Computed values

α-cristobalite SiO2(101) surface with 4.9 single silanols/nm², etch step (*O)Si(CH3)3 + HCl(g) → *OH + SiCl(CH3)3(g) (HCl breaking the last Si-O back bond), 1.63 nm² cell by r2SCAN+rVV10 (remark: so low a frequency is only rough) → lower bound on the magnitude of the TS imaginary frequency 160 cm^-1
2×1-reconstructed Si(100) with both atoms of each dimer terminated by one H apiece, reaction Si-H* + hexyne → Si-(hexyne·H)* (hexyne = 3-hexyne), 1.18 nm² cell by r2SCAN+rVV10 (remark: an unconfirmed saddle) → lower bound on ν_imag of the transition state 42 cm^-1, ZPE(TS) − ZPE(separated reactants) -0.06 eV